Computed values

R3m-phase InGaZnO4 doped on the In site at Sb/(Sb + In) = 11.1 at.% (1.4×10²¹ Sb atoms/cm³), crystal with Ga and Zn in separate layers, periodic array of neutral dopants, at the undoped r2SCAN lattice, site symmetry m / r2SCAN (remark: not checked against measurements; the cell's shape limits the site symmetry) / average first-shell distance around antimony: 2.255 Å / smallest first-neighbour distance around antimony: 2.214 Å / maximum Sb–ligand bond length: 2.295 Å / displacement of the Sb atom from its ideal lattice site: 0.12 Å / mean radius R1 of the replaced atom's first coordination shell in the dopant-free host: 2.188 Å
CoSi2 (space group Fm-3m, no. 225), suspended (100)-oriented film, 1.24 nm in thickness,, 9 atomic layers, both faces Si-terminated, with 7.1 H atoms/nm² adsorbed in an ordered layer on the top face / r2SCAN (remark: this method missed its lab check on elements' work functions) / (Φ_top + Φ_bottom)/2: 4.76 eV
breaking of the Si-O bond in a cluster model of SiO2, Si(OH)3-OSiH3, by H3PO4 with H3O⁺ participation in the aqueous phase, 3 further explicit waters, etchant at 1 mol/L, its parts already together, associative path / PBE0-D3(BJ)/SMD//B3LYP-D4 (remark: this method missed its lab check) / relative Gibbs energy of the post-reaction complex (25 °C, separated reactants as zero): 22.5 kJ mol⁻¹
tetragonal (P42/nmc) Hf0.5Zr0.5O2 doped with 6.25 at.% Ge (cation basis), clamped to the polar phase's (001) plane at -3% biaxial strain, in its own lowest orientation, one quasi-random Hf15Zr15Ge2O64 cell / r2SCAN+rVV10 (remark: the tetragonal cell is distorted, and is tetragonal only on average) / mean net Bader charge of Ge: 2.52 e / mean net Bader charge of Hf: 2.72 e / mean net Bader charge of Zr: 2.69 e / mean net Bader charge of O: -1.35 e
Rh (space group Fm-3m, no. 225), substitutional gallium atom / r2SCAN / relaxation volume in a 216-site supercell: 0.2 Å3 / distance from the point-defect atom to the closest rhodium atom: 2.69 Å / Bader charge of the Ga defect atom: 0.68 e
amorphous Ta2O5 with 4.7 OH per nm², reaction MoCl5 → MoCl4* + Cl* at a full inhibitor layer of butanethiol (bound by BuSH + OH* → C4H9S* + H2O; 3.1 per nm²), 1.27 nm² cell, gas at 10 Pa / transition-state theory on rev-vdW-DF2//r2SCAN+rVV10 (remark: not checked against measurements; an unconfirmed saddle; one patch of a glass that a learned potential made; other bonds change too; the product can fall back, so it assumes a further step that takes 1 s; the slab has a lower form; with estimated vibrations) / log10 of net reaction events per site per second at 250 °C, disregarding competing reactions: -11.0 / log10 of net reaction events per site per second at 400 °C, disregarding competing reactions: -11.5 / log10 of net reaction events per site per second at 550 °C, disregarding competing reactions: -11.8
amorphous Ga-Zn oxide (Ga:Zn = 1:2), Zn atom (neighbours O at 1.93, 2.00 and 2.01 Å; H at 1.65 Å; nearest metal Zn at 2.66 Å; 1.65 Å from the defect) at an O vacancy holding one H (charge -1; as H on metal; the missing O was bonded to 2 Ga and 1 Zn; nearest metals Ga at 1.6 Å, Ga at 1.7 Å, Zn at 2.1 Å, Zn at 2.6 Å and Zn at 3.5 Å) / HSE06 on r2SCAN geometries (remark: such values missed their lab check; a learned potential made the glass; metals trap two of the electrons, and in HSE06 such forms are almost never as stable as charge +1) / ⁶⁷Zn NQCC (C_Q): 19.8 MHz / asymmetry parameter η of the electric field gradient tensor: 0.59
H-terminated Si(110) except at the reaction site, reaction Ge2H6(g) → GeH3* + GeH3* (dissociative adsorption) at two bonded surface atoms (bare Ge and bare Ge), 1.25 nm² cell / transition-state theory on HSE06-D3(BJ)//r2SCAN+rVV10 (remark: r2SCAN+rVV10 missed its lab check on barriers) / log₁₀ of the rate of crossing the barrier from the gas, per free site, in s⁻¹, at p = 1 Torr and T = 400 °C: 0.4 / log₁₀ of the rate of crossing the barrier from the gas, per free site, in s⁻¹, at p = 1 Torr and T = 600 °C: 0.7 / log₁₀ of the rate of crossing the barrier from the gas, per free site, in s⁻¹, at p = 1 Torr and T = 800 °C: 1.0 / log₁₀ of the rate of crossing the barrier from the gas, per free site, in s⁻¹, at p = 1 Torr and T = 1000 °C: 1.2 / log10 of the surface reaction rate constant in s⁻¹, starting from the adsorbed state, at 400 °C: 7.2 / log10 of the surface reaction rate constant in s⁻¹, starting from the adsorbed state, at 600 °C: 8.4
1-methoxy-2-methyl-2-propanol adsorbed on α-cristobalite SiO2(101) with 4.9 single silanols per nm², coverage 0.61 per nm², intact / RPBE-D3//r2SCAN+rVV10 (remark: the same calculation in r2SCAN+rVV10 missed its lab check) / adsorption energy, negative when adsorption is favourable: -0.92 eV
reaction Ir(EtCp)(cod)(g) + SiHCl3(g) + 7/2 H2(g) → IrSi(s) + cyclo[C(CHCH3)CHCHCHCH](g) + 2 C2H4(g) + C2H2(g) + 2 CH4(g) + 3 HCl(g), cod: 1,5-cyclooctadiene / rev-vdW-DF2 (remark: this method missed its lab check, putting depositions too far uphill) / ZPE-uncorrected reaction energy (electronic energies only): 2.99 eV / reaction free energy ΔG(T = 200 °C, pi = 1 bar for each gas): -0.25 eV / reaction free energy ΔG(T = 300 °C, pi = 1 bar for each gas): -0.93 eV / reaction free energy ΔG(T = 400 °C, pi = 1 bar for each gas): -1.60 eV
amorphous HfO2 film surface with an areal OH density of 6.7/nm², bis(cyclopentadienyl)dimethylhafnium adsorbed, 1.19 nm² cell / transition-state theory on r2SCAN+rVV10 (remark: not checked against measurements; one patch of a glass that a learned potential made) / Arrhenius Ea for molecular desorption at 250 °C: 1.10 eV / log₁₀ of the Arrhenius prefactor for desorption of the intact molecule, in s⁻¹, at 250 °C: 17.8 / log10 k_des (k_des in s⁻¹) for desorption of the intact molecule at 150 °C: 4.6 / log10 k_des (k_des in s⁻¹) for desorption of the intact molecule at 250 °C: 7.1 / log10 k_des (k_des in s⁻¹) for desorption of the intact molecule at 350 °C: 8.8 / log10 k_des (k_des in s⁻¹) for desorption of the intact molecule at 450 °C: 10.0
gas-phase ion-pair formation e⁻ + Rh(hfac)(CO)2 → Rh(CO)2⁺ + hfac⁻ + e⁻, hfac: hexafluoroacetylacetonato / B2GP-PLYP-D3(BJ)//ωB97X-D3(BJ) (remark: not checked against measurements; a ground state's spin is unsure) / minimum energy thermochemically required for the reaction at 0 K: 8.43 eV
a-In–Ga–Zn–O with cation ratio In:Ga:Zn = 5:1:6, O atom (bonded to 1 In and 3 Zn; 3.89 Å from the defect) at an O vacancy (charge +2; the missing O was bonded to 1 In, 1 Ga and 2 Zn; nearest metals In at 2.2 Å, Zn at 2.6 Å, Zn at 2.8 Å, Ga at 2.9 Å and Zn at 3.0 Å) / HSE06 on r2SCAN geometries (remark: such values missed their lab check; a learned potential made the glass; the structure isn't a minimum in HSE06) / ¹⁷O quadrupolar coupling constant C_Q: -5.68 MHz
c-Si (Fd-3m) at a substitutional C doping level of 7.7×10²⁰ cm⁻³ (atomic fraction 1.56%), periodic array of neutral dopants, at the undoped r2SCAN lattice, no spin-orbit coupling / r2SCAN (remark: not checked against measurements) / electron–dopant scattering potential (rms matrix element × cell volume) for states 0.58 Å⁻¹ apart and 0.04 eV from the band edge: 25 eV Å³
wurtzite Al0.67Sc0.33N(0001) capacitor with short-circuited Pt(111) electrodes, 16 cation planes thick, ordered alloy with zigzag chains of the rarer cation, fcc Pt strained to fit the film, abrupt single-domain model, planes counted from the interface that the polarization points away from / r2SCAN+rVV10 (remark: not checked against measurements) / polar cation–anion offset (out of plane, cation plane no. 1): 0.44 Å / polar cation–anion offset (out of plane, cation plane no. 2): 0.51 Å / polar cation–anion offset (out of plane, cation plane no. 3): 0.51 Å / polar cation–anion offset (out of plane, cation plane no. 4): 0.51 Å / polar cation–anion offset (out of plane, cation plane no. 5): 0.51 Å / polar cation–anion offset (out of plane, cation plane no. 6): 0.51 Å
dissociation of an isolated SiH2ClBr molecule into SiH2Cl and Br⁻ upon capture of a free electron / r2SCAN-D4//ωB97X-D3(BJ) (remark: not checked against measurements) / minimum energy thermochemically required for the reaction at 0 K: 0.58 eV
second transition state in the aqueous cleavage of the Si-Si bond of Si(OSiH3)2(SiH3)-SiH3 (a cluster model of silicon under its native oxide) by HF2⁻, 3 further explicit waters, etchant at 1 mol/L, associative path; at this point: Si-Si breaks / ωB97M-V/SMD//B3LYP-D4 / Wiberg bond index of the Si–Si bond to the leaving group: 0.24 / partial charge on the central Si from IAO population analysis: 1.46 e / leaving-silicon IAO charge: -0.20 e
amorphous Al2O3 film surface with an areal OH density of 7.2/nm², MoCl5 adsorbed on a full inhibitor layer of butylphosphonic acid (bound by BuPO3H2 + OH* → PC4H10O3* + H2O; 5.4 per nm²), less one molecule per cell,, 1.11 nm² cell, gas at 10 Pa / transition-state theory on HSE06-D3(BJ)//r2SCAN+rVV10 (remark: not checked against measurements; one patch of a glass that a learned potential made; the reference layer relaxed to a lower form; the slab has a lower form; with estimated vibrations) / log10 of the equilibrium site occupancy (fraction of sites) by the intact molecule at 400 °C, neglecting reactions: -4.3
gaseous Rh(C2H4)(acac), acac: acetylacetonate / ωB97X-D3(BJ) / electric dipole magnitude: 1.58 D
uncovered (111) face of copper, C atom (in C6H6N; bonded to N and 2 C) of the adsorbed product of the step aniline → NHPh* + H* (aniline dissociates at a bond to H), coverage 1.14 per nm² / RPBE ΔSCF on r2SCAN+rVV10 geometries (remark: its lab check passed, but had no case like this; the product may have lower forms) / C 1s core-level binding energy (CLBE, Fermi-level reference, aligned to one measured peak): 285.29 eV
Os (space group P63/mmc), free-standing 1.24 nm diameter [0001] nanowire, 37 atoms per repeat / r2SCAN (remark: magnetic here, unlike the bulk, perhaps spuriously) / mean change in bond length after relaxation, relative to the as-cut structure: -1.5 % / maximum wire width measured from nucleus to nucleus: 10.7 Å
elementary step *SiBr3Cl → *SiBr3 + *Cl on the Si/Ti-terminated (131) facet of TiSi2 (C54 structure, a < b < c) / r2SCAN+rVV10//rev-vdW-DF2 (remark: the same calculation in rev-vdW-DF2 missed its lab check; it probably has a faster way to split; only an estimate, as no saddle converged; a reactant or product has no intact minimum) / ETS relative to the gas-phase reactant: -0.85 eV
β-Si3N4 (0001) facet functionalized with NH2 at 6.0/nm² and NH at 6.0/nm², Si atom (bonded to 2 F, and to N of the surface) of intact adsorbed SiF2, coverage 0.67 per nm² / r2SCAN+rVV10 (remark: at best metastable, as a reacted form is lower) / length of the shortest silicon–fluorine bond: 1.64 Å / longest Si-F bond distance: 1.66 Å / Si–N bond length to the surface: 1.97 Å / height above the topmost non-hydrogen atom of the adsorbate-free surface: 1.7 Å
Au (space group Fm-3m, no. 225), substitutional Y on the Au site at the (111) intrinsic stacking fault / PBEsol on rescaled r2SCAN geometries (VASP) (remark: not checked against measurements) / E_seg at the site nearest the fault plane, negative for binding: -0.031 eV